* CdZn2S2Se (P3m1), (11-20) surface, 5.9 Å film: r2SCAN mean nearest-neighbour (NN) spacing 2.347 Å, slab thickness between the outermost nuclei 4.753 Å, minimum atomic pair distance r_min 2.258 Å
* rock-salt TaC (Fm-3m), (001) surface, 6.7 Å film: r2SCAN mean nearest-neighbour (NN) spacing 2.160 Å, slab thickness between the outermost nuclei 4.640 Å, minimum atomic pair distance r_min 2.079 Å
* HfTiRuCu(110) slab (P4mm), 8.8 Å film: PBEsol mean nearest-neighbour (NN) spacing 2.579 Å, slab thickness between the outermost nuclei 6.847 Å, minimum atomic pair distance r_min 2.519 Å
* Zr₃CN₂(001) slab (Immm), 14.6 Å film: PBEsol mean nearest-neighbour (NN) spacing 2.239 Å, slab thickness between the outermost nuclei 12.76 Å, minimum atomic pair distance r_min 2.166 Å
* Pb, (0001) film, about 12 Å thick, with Ge for the outermost Pb: PBEsol mean nearest-neighbour (NN) spacing 3.047 Å, thickness between the outermost atoms 7.742 Å, distance from a substituent to the closest unsubstituted atom of the slab 3.047 Å
* CaPd₂As₂(100) slab (I4/mmm), 6.4 Å film: r2SCAN mean nearest-neighbour (NN) spacing 2.582 Å, slab thickness between the outermost nuclei 4.710 Å, minimum atomic pair distance r_min 2.435 Å
* SnGe₄STe₄(11-20) slab (R3m), 4.2 Å film: PBE mean nearest-neighbour (NN) spacing 2.713 Å, slab thickness between the outermost nuclei 2.283 Å, minimum atomic pair distance r_min 2.445 Å
* Bi₃SbTe₆ (Pm), 2D form, 1 layer: PBE+D3(BJ) mean nearest-neighbour (NN) spacing 3.055 Å, thickness between the outermost atoms 7.556 Å, cell parameter a 4.319 Å, lattice parameter b 7.494 Å
* LaAgAl₃(100) slab (I4mm), 6.6 Å film: PBE mean nearest-neighbour (NN) spacing 2.736 Å, slab thickness between the outermost nuclei 4.828 Å, minimum atomic pair distance r_min 2.466 Å
* Au₃Bi(100) slab (Pmmn), 6.8 Å film: PBEsol mean nearest-neighbour (NN) spacing 2.790 Å, slab thickness between the outermost nuclei 5.159 Å, minimum atomic pair distance r_min 2.701 Å
* B2 FeRh(110) slab (Pm-3m), 12.6 Å film: PBEsol mean nearest-neighbour (NN) spacing 2.537 Å, slab thickness between the outermost nuclei 10.58 Å, minimum atomic pair distance r_min 2.476 Å
* GeSc₂S₄(100) slab (I-4m2), 7.8 Å film: PBEsol mean nearest-neighbour (NN) spacing 2.465 Å, slab thickness between the outermost nuclei 5.922 Å, minimum atomic pair distance r_min 2.383 Å
* Lu₂Pt₂BiSb(11-20) slab (R3m), 4.6 Å film: PBEsol mean nearest-neighbour (NN) spacing 2.656 Å, slab thickness between the outermost nuclei 2.833 Å, minimum atomic pair distance r_min 2.579 Å
* Cd₂Zn₃S₃Se₂(11-20) slab (R3m), 7.9 Å film: LDA mean nearest-neighbour (NN) spacing 2.348 Å, slab thickness between the outermost nuclei 6.580 Å, minimum atomic pair distance r_min 2.221 Å
* γ′-Ni₃Ga(111) slab, 6.1 Å film: PBEsol mean nearest-neighbour (NN) spacing 2.453 Å, slab thickness between the outermost nuclei 4.230 Å, minimum atomic pair distance r_min 2.443 Å
* BN (P-6m2), 2D form, 2 layers: r²SCAN+rVV10 mean nearest-neighbour (NN) spacing 1.444 Å, thickness between the outermost atoms 3.292 Å, mean spacing of neighbouring layers 3.290 Å